Simulation summary

Calculations on the recoil ejection of Rh from the surface of clean Rh(111) (outward impulse perpendicular to the surface on the uppermost Rh atom with 9 Rh–Rh bonds to the slab, recoil energy 7.48 eV, 0 K cell of area 0.75 nm², single simulation) with r2SCAN molecular dynamics yield a maximum restoring force on the Rh atom of 2.52 eV/Å, a vertical distance risen by Rh at the point of strongest force of 1.62 Å, an emission angle with respect to the normal at the moment the rhodium escapes the surface of 0 deg, a kinetic energy of Rh parallel to the surface at the moment of escape of 0.00 eV, a substrate kinetic energy as the rhodium atom escapes from the surface of 0.12 eV and a displacement of the most displaced slab atom as the rhodium atom clears the surface of 0.13 Å.